DFT results

| crystal | case | theory | remark | energy of the crystal that it was cut from relative to the bulk monoclinic (P21/c) phase [meV per cation] |
|---|---|---|---|---|
| substrate-free HfO2 film 6 cation layers thick, cut parallel to the (001) plane of the tetragonal P42/nmc crystal | Miller indices based on a 3.6 × 3.6 × 5.2 Å unit cell, relaxed in-plane lattice constants, areas taken before relaxation, unpassivated | one-shot HSE06 on r²SCAN+rVV10 orbitals and geometries | not checked against measurements | 155.5 |
| a free-standing (110) film of 6 cation layers cut from tetragonal (P42/nmc) ZrO2 | indexed on a 3.6 × 3.6 × 5.2 Å cell, 1×2 cell, bare, held to its symmetry | HSE06 on r²SCAN+rVV10 geometries | not checked against measurements | 95.3 |
| substrate-free Hf0.5Zr0.5O2 film 7 cation layers thick, cut parallel to the (112) plane of the tetragonal P42/nmc crystal | Miller indices referred to a 3.6 × 3.6 × 5.2 Å cell, alternating Hf and Zr planes, clean surface | HSE06 on r²SCAN+rVV10 geometries | not checked against measurements | 124.8 |